First-principles data

compound & space group & case & method & result \\
\hline
Sn2ZrTiO6 & Pmm2 & - & DFT-PBE & hole effective mass (harmonic mean over directions) 0.546 m₀ \\
rhombohedral aluminium carbide & - & (11$\bar{2}$0) in-plane biaxial strain of +3.6%, no out-of-plane cell relaxation & DFT-r2SCAN & hole effective mass (harmonic mean over directions) 0.637 m₀ \\
Cd$_{3}$Mg$_{4}$O$_{7}$ & Imm2 & uniaxial strain ε = +0.5% along [010] & DFT-PBEsol & hole effective mass (harmonic mean over directions) 1.453 m₀; strain energy per atom 0.082 meV/atom; uniaxial stress (+ tensile, − compressive) 0.448 GPa \\
scandium(III) oxide & R3m & - & DFT-PBEsol & hole effective mass (harmonic mean over directions) 0.954 m₀ \\